We ran r2SCAN+rVV10 on LiOH·2H<sub>2</sub>O (Ama2) and found that its theoretical band-gap energy is 5.22 eV.
When potassium iodate (R3c) is calculated with HSE06, the theoretical band-gap energy is 4.34 eV. In experiments on KIO3 (P1), the optical gap is 4.02 eV (single crystal, 298 K, optical absorption edge).
When Ag<sub>2</sub>HgS<sub>2</sub> (C2/m) is calculated with an optimally tuned hybrid with spin-orbit coupling, the theoretical band-gap energy is 2.01 eV.
When YOI (P4/nmm) is calculated with DD-r2SCANH with spin-orbit coupling, the theoretical band-gap energy is 4.91 eV.
When GdAgAu (Pnma) is calculated with r2SCAN, the theoretical band-gap energy is 0.00 eV.
When antifluorite Rb2O (Fm-3m) (start: HSE06) is calculated with GW (G₀W₀@HSE06), the theoretical band-gap energy is 3.61 eV.
When EuAu<sub>2</sub> (Imma) is calculated with r2SCAN, the theoretical band-gap energy is 0.00 eV.
We ran HSE06 on potassium hexafluorozirconate (C2/c) and found that its theoretical band-gap energy is 8.00 eV.